non-crystalline InGaZnO4, Zn atom (bonded to 4 O at 1.99 to 2.02 Å), pristine, quenched model 7 by r²SCAN (remark: such values missed their lab check; a learned potential made the glass) -> quadrupole coupling C_Q of ⁶⁷Zn 15.0 MHz, field-gradient asymmetry η 0.39